V_O + 2H defect complex in low-density amorphous InGaZnO4 (4.75 g cm⁻³), averaged over sites, E_F = CBM, ½O2 and ½H2 references
functional: HSE06
remark: a learned potential made the glass; not checked against measurements
formation energy of the defect in the +2 charge state: 3.24 eV
formation energy of the defect in the 0 charge state: 3.58 eV

SiBr2Cl/MoSi2(10-11) (hexagonal phase, Si termination)
functional: rev-vdW-DF2
remark: this method missed its lab check; the surface itself rearranges
ΔE_form (ref. HCl(g), SiH4(g), HBr(g), H2(g)): -3.15 eV